First-principles data

With DFT-r2SCAN, we obtain for Nb₃Pd (Pm3̄n) a formation energy of -0.17 eV per atom.
Calculations on HoNbB₄ (Pbam) with DFT-r2SCAN yield a bulk modulus of 213 GPa.